First-principles data

| Compound | Symmetry | Case | Functional | Result |
|---|---|---|---|---|
| hexagonal ZrScN | P-6m2 | -1.5% biaxial strain in the (11-20) plane | r²SCAN | strain normal to the (11-20) plane 0.678 % |
| tetragonal GaRu3 | I4/mmm | on the lattice of Mn3Ga | r²SCAN | lowest optical phonon at the zone centre (negative if imaginary) 97.51 cm⁻¹ |